Calculated properties

| crystal | symmetry | case | theory | remark | result | experiment |
|---|---|---|---|---|---|---|
| AlCdRuTcSc4 | P4/mmm | - | DFT (r2SCAN) | - | volume 18.5 Å3/atom | - |
| MgDy2S4 | C2/m | - | DFT (r2SCAN) | 4f levels left out | calculated energy band gap 1.09 eV | MgDy2S4 (monoclinic): band gap = 2.38 eV (single crystal) |
| Ni3InP5 | P2/m | - | r2SCAN+rVV10 | - | net magnetization 0.00 Bohr magnetons per atom | - |
| MnBeF6 | C2 | - | DFT (r2SCAN) | - | volume 12.3 Å3/atom | - |
| PdLiNaSe2 | Cmc21 | - | hybrid DFT (HSE06) | - | calculated energy band gap 1.46 eV | - |
| HfCuY2O6 | P21/c | - | DFT (r2SCAN) | - | volume 12.2 Å3/atom | - |
| NiOHF | R3m | - | derived from the RPA on the spins' coupling (on r2SCAN+U's orbitals) | too small to rank the orders | ΔE_RPA = E(FM) − E(lowest antiparallel order) 0.0 meV per magnetic atom | - |
| CdPt4Th5 | P4/m | - | hybrid DFT (HSE06) | - | calculated energy band gap 0.00 eV | - |
| ordered Hg0.25Zn0.75Se | I-42m | - | r2SCAN+rVV10 | - | shear modulus 24 GPa; elastic modulus 65 GPa | - |
| Ti2SiO6 | P1 | - | DFT (r2SCAN) | - | volume 12.4 Å3/atom | - |
| MgCa2O3 | P63/mmc | - | DFT (r2SCAN) | - | calculated minimum vertical gap between the valence and conduction bands 4.36 eV | - |
| Os2NiO6 | P42/mnm | - | r2SCAN+U | - | formation energy with respect to competing phases -50 meV/atom | - |
| V2ZrO6 | C2/m | - | r2SCAN+U | - | crystal density 4.94 g/cm^3; formation energy with respect to competing phases 46 meV/atom | - |
| NiCoSi4 | R-3m | - | r2SCAN+DMFT at 600 K with a fixed double counting | - | magnetic-ion contribution to the states at the poorer edge of the DMFT gap (0 if there is no gap or a wide band sets it) 0.00 % | - |
| Cr2IrSe5 | P21/m | - | r2SCAN+rVV10 | - | crystal density 7.19 g/cm^3; formation energy with respect to competing phases 43 meV/atom; E_coh per atom 4.21 eV atom⁻¹; D(EF) 0.19 per eV per atom | - |
| Y6B | R-3m | - | DFT (r2SCAN) | the magnetic order is undecided | largest local moment 0.50 μB; saturation magnetic polarisation Js 0.00 T; spin polarization ratio at the Fermi energy (absolute value) 0.00 %; energy by which FM order is favored over the best competing order 0.0 meV per magnetic atom | - |
| Au2SbO3 | P-1 | - | r2SCAN+rVV10 | - | crystal density 11.63 g/cm^3; formation energy with respect to competing phases 52 meV/atom; E_coh per atom 4.00 eV atom⁻¹; D(EF) 0.12 per eV per atom | - |
| TmFeRh2 | Fm-3m | - | DFT (r2SCAN) | - | compression modulus 157 GPa | - |
| SnSc2O5 | P21/c | spin polarization neglected | DFT (r2SCAN) | - | crystal density 5.08 g/cm^3; E_coh per atom 6.24 eV atom⁻¹ | - |
| CsK2NaGe2Si2 | Pnma | - | hybrid DFT (HSE06) | - | calculated minimum vertical gap between the valence and conduction bands 1.94 eV; calculated electronic band gap Eg with SOC included 1.92 eV | - |
| Co4CN5 | P-4m2 | double counting: fixed, bands: r2scan, kelvin: 600 | r2SCAN+DMFT at 600 K with a fixed double counting, paramagnetic | - | gap in the paramagnetic DMFT spectral function 0.0 eV; maximum persistent local moment μ_loc (one Cartesian component, paramagnetic DMFT) 1.05 μB; largest DMFT instantaneous on-site magnetic moment (z component) 1.81 μB | - |
| TaOsIr | Cmmm | - | DFT (r2SCAN) | - | volume 15.2 Å3/atom | - |
| Zn2PtSc | Pmmn | - | DFT (r2SCAN) | - | volume 15.6 Å3/atom | - |
| MgB12H9 | C2 | (110) surface plane | DFT (r2SCAN) | may be polar | surface energy per unit area 0.61 J/m2 | - |
| ScLa3As4 | R-3m | - | r2SCAN+rVV10 | - | formation energy per atom -1.74 eV atom⁻¹ | - |
| FeTa2Te6 | C2/m | - | r2SCAN+rVV10 | - | largest local moment 2.08 μB; saturation magnetic polarisation Js 0.00 T; spin polarization ratio at the Fermi energy (absolute value) 0.00 %; energy by which FM order is favored over the best competing order -14.3 meV per magnetic atom | - |
| Ca2Co12P7 | P-6 | - | DFT (r2SCAN) | - | formation energy per atom -0.63 eV atom⁻¹ | - |
| LaCo2F7 | P21 | - | PET-OMat, harmonic, on a structure that the potential relaxed and DFT didn't | - | MLIP-predicted lowest ω_opt(Γ) (< 0 if imaginary) 26 cm^-1; highest Γ-point phonon frequency without LO-TO splitting (machine-learning potential) 488 cm^-1; lowest cell-doubling zone-boundary phonon frequency (MLIP, imaginary modes shown as negative) 13 cm^-1; most negative phonon frequency (MLIP, 0 if no imaginary modes) 0 cm^-1; highest phonon wavenumber calculated with a machine-learning force field 498 cm^-1; mean phonon frequency ⟨ω⟩ (MLIP) 237 cm^-1 | - |
| AlMnCrSi3 | Amm2 | - | DFT (r2SCAN) | - | formation energy per atom -0.25 eV atom⁻¹ | - |
| Mg5B3O9F | Pnma | - | diffusion Monte Carlo on cohesion (with LDA's fixed nodes, against r2SCAN) | - | DMC correction to E_coh -0.06 eV atom⁻¹ | - |
| WNbAlMgN4 | P3m1 | - | hybrid DFT (HSE06) | without spin-orbit coupling | calculated energy band gap 0.00 eV | - |
| NiFe2SiO6 | Pnma | - | r2SCAN+U | - | net magnetization 0.00 Bohr magnetons per atom | - |